Calculated properties

gaseous GeFCl, name: chlorofluorogermylene
functional: binary-encounter-Bethe (BEB) theory on G0W0 levels//ωB97X-D3(BJ)
remark: not checked against measurements
Maxwellian EII rate coefficient at kT_e = 2 eV: 1.4e-16 m³/s
Maxwellian EII rate coefficient at kT_e = 3 eV: 1.3e-15 m³/s
Maxwellian EII rate coefficient at kT_e = 5 eV: 9.5e-15 m³/s
Maxwellian EII rate coefficient at kT_e = 10 eV: 5.2e-14 m³/s

gaseous SnCl2(SMe2), name: dichloro(dimethyl sulfide)tin
functional: binary-encounter-Bethe (BEB) theory on G0W0 levels//ωB97X-D3(BJ)
remark: not checked against measurements
Maxwellian EII rate coefficient at kT_e = 2 eV: 7.8e-16 m³/s
Maxwellian EII rate coefficient at kT_e = 3 eV: 5.9e-15 m³/s
Maxwellian EII rate coefficient at kT_e = 5 eV: 3.6e-14 m³/s
Maxwellian EII rate coefficient at kT_e = 10 eV: 1.7e-13 m³/s